* Li2CuAs (Fm-3m), in the Li2NaAs lattice: PBE+D4 density of states within about 0.2 eV of the Fermi level 0.360 states/eV per atom, mean Fermi velocity 5.213 10⁵ m/s
* Ta2Nb2CN3 (P4/mmm), at 6 GPa: PBE density of states within about 0.2 eV of the Fermi level 0.467 states/eV per atom
* SnMoS2Se2, sheet: PBE (remark: doubtful) density of states within about 0.2 eV of the Fermi level 0.409 states/eV per atom
* PbRuPAs (P3m1): PBE density of states within about 0.2 eV of the Fermi level 0.588 states/eV per atom, mean Fermi velocity 4.942 10⁵ m/s
* TaTiS3Te (P3m1), under 0.5 GPa: PBE density of states within about 0.2 eV of the Fermi level 0.524 states/eV per atom
* BiNbN2Cl2 (Cmmm): SCAN (remark: doubtful: the k-mesh, or the interpolation on it, may be too coarse) density of states within about 0.2 eV of the Fermi level 0.185 states/eV per atom
* PdAl4 (Ccce): PBE (remark: doubtful) density of states within about 0.2 eV of the Fermi level 0.368 states/eV per atom
* ScTiN2 (P4/mmm), at 15 GPa: r²SCAN density of states within about 0.2 eV of the Fermi level 0.266 states/eV per atom, mean Fermi velocity 6.991 10⁵ m/s
* cubic perovskite barium ruthenate (Pm-3m), under 6 GPa: r²SCAN density of states within about 0.2 eV of the Fermi level 0.252 states/eV per atom, spin polarisation near the Fermi level -52.89 %, largest spin moment on one atom 1.202 μB
* C54-titanium disilicide: BLYP density of states within about 0.2 eV of the Fermi level 0.387 states/eV per atom
* HfTaSi4 (F222): PBEsol density of states within about 0.2 eV of the Fermi level 0.231 states/eV per atom
* Sr2TiTaO6 (P4/mmm): PBE density of states within about 0.2 eV of the Fermi level 0.212 states/eV per atom
* NiAs-type nickel antimonide, +1% strain applied along the [0001] axis: LDA density of states within about 0.2 eV of the Fermi level 0.465 states/eV per atom, mean Fermi velocity 6.463 10⁵ m/s, energy relative to the unstrained cell 0.504 meV/atom, uniaxial stress, positive in tension 1.557 GPa
* GeReS2Se2 (P3m1): rev-vdW-DF2 density of states within about 0.2 eV of the Fermi level 0.635 states/eV per atom, spin polarisation near the Fermi level 60.24 %, largest spin moment on one atom 0.669 μB
* HfNbSe2Te2, free-standing 2D crystal: PBE density of states within about 0.2 eV of the Fermi level 0.510 states/eV per atom
* fcc nickel: PBEsol density of states within about 0.2 eV of the Fermi level 1.639 states/eV per atom, mean Fermi velocity 2.893 10⁵ m/s, spin polarisation near the Fermi level -78.91 %, shear modulus (Hill average) 108.2 GPa, Young's modulus (Hill average) 280.8 GPa, elastic constant C11 320.8 GPa [experiment: shear modulus 75.8 GPa (293 K), Young's modulus 207 GPa, C11 251 GPa (298 K)]
* Fe2CoPt2Ir3 (Pmm2), (010)-plane biaxial strain: -3%: PBEsol density of states within about 0.2 eV of the Fermi level 1.150 states/eV per atom, spin polarisation near the Fermi level -2.63 %, largest spin moment on one atom 2.725 μB, mean in-plane stress, positive in tension -14.24 GPa
* GdScTe2 (R-3m): PBE (remark: doubtful) density of states within about 0.2 eV of the Fermi level 1.010 states/eV per atom, spin polarisation near the Fermi level -44.23 %
* La2RuAlO6 (R-3), -1.5% strain applied along the [0001] axis: r²SCAN density of states within about 0.2 eV of the Fermi level 0.425 states/eV per atom, spin polarisation near the Fermi level -99.92 %, largest spin moment on one atom 0.740 μB
* Ru2FePb (Fm-3m): PBE (remark: doubtful) density of states within about 0.2 eV of the Fermi level 0.548 states/eV per atom, spin polarisation near the Fermi level 46.81 %
* NiRu3Al3 (Cm), in the NiCu3Al3 lattice: PBE density of states within about 0.2 eV of the Fermi level 0.684 states/eV per atom
* Sn3Si2C3 (Amm2), under 9 GPa: LAK density of states within about 0.2 eV of the Fermi level 0.338 states/eV per atom
* LaMnZn2 (P4/mmm), uniaxially strained by -3% along [100], zero transverse strain: PBEsol density of states within about 0.2 eV of the Fermi level 0.756 states/eV per atom, spin polarisation near the Fermi level -7.16 %, largest spin moment on one atom 3.254 μB, energy relative to the unstrained cell 4.288 meV/atom, uniaxial stress, positive in tension -2.571 GPa
* Ni3Sn2Sb2 (C2/m), biaxially strained by +2% in the (001) plane, cell otherwise fixed: PBEsol density of states within about 0.2 eV of the Fermi level 0.478 states/eV per atom